Simulation summary

the gas-phase dissociative electron attachment e⁻ + FeCpH → FeH⁻ + Cp by r²SCAN-D4//ωB97X-D3(BJ) (remark: not checked against measurements) -> thermochemical onset at 0 K 2.76 eV
tetragonal (P42/nmc) ZrO2 co-doped with 6.25 at.% Ba and 6.25 at.% Mo (cation basis), fully relaxed Zr28Ba2Mo2O64 supercell, one special quasi-random structure by r2SCAN (remark: not checked against measurements; the tetragonal cell is distorted, and is tetragonal only on average) -> tr(ε_∞)/3 5.09
alpha-aluminum oxide, Ge at the Al position, charge 0, spin 1/2, about C3 symmetry, nucleus: O with 3 Al at 1.84 to 1.96 Å and 1 Ge at 1.97 Å, 1.97 Å from the atom with the most spin, mean of 3 alike by HSE06 (remark: this charge is never the stable one) -> isotropic hyperfine parameter a for ¹⁷O -137 MHz, oxygen-17 anisotropic hyperfine constant b, defined by A∥ = a + 2b -20.5 MHz, nuclear quadrupole coupling constant of ¹⁷O 2.58 MHz, quadrupolar asymmetry parameter η_Q 0.69, Voronoi spin population of the atom 0.122 electrons, s-orbital spin population in the atom's PAW sphere 0.015 electrons
the first transition state in the aqueous cleavage of the Si-O bond of Si(OSiH3)(OH)2-OSiH3 (a cluster model of SiO2) by HF, 6 further explicit waters, etchant at 1 mol/L, associative path; at this point: Si-F forms by B3LYP-D4/C-PCM -> Si(central)–O(leaving) bond length 1.629 Å, imaginary frequency magnitude 131 cm-1, Si···F distance for the bond being formed 2.332 Å, entering group–reaction centre–leaving group angle 82 °